{"formula": "Sn2Si4C5Ge", "sg": "Pm, No. 6", "case": "-1% axial strain in the [100] direction", "xc": "GGA-PBE", "density of states within about 0.4 eV of the Fermi level [states/eV per atom]": 0.084, "energy relative to the unstrained cell [meV/atom]": 1.158, "uniaxial stress, positive in tension [GPa]": -2.640}
{"formula": "ReMo2WS8", "sg": "P-6m2, No. 187", "case": "+2.4% (0001) biaxial strain, out-of-plane dimension fixed", "xc": "DFT-LDA", "density of states within about 0.4 eV of the Fermi level [states/eV per atom]": 0.261}